First-principles data

| formula | symmetry | case | functional | result |
|---|---|---|---|---|
| InAlPAs | R3m | +1% biaxial strain in the (0001) plane, other dimensions held | r2SCAN | energy difference ΔE with respect to the unstrained lattice 2.600 meV/atom; avg. in-plane stress (+ = tension) 1.706 GPa |
| ZrV₃ | Fm3̄m, #225 | on the lattice of TiV3 | r2SCAN | electronic DOS in a window of about ±0.2 eV centered on the Fermi energy 1.425 states/eV per atom; Fermi-surface average of v_F 3.806 10⁵ m/s; Drude ħω_p (rms average over x, y and z) 6.464 eV; mean ρ_0 × λ over crystal directions 5.103 10⁻¹⁶ Ω m² |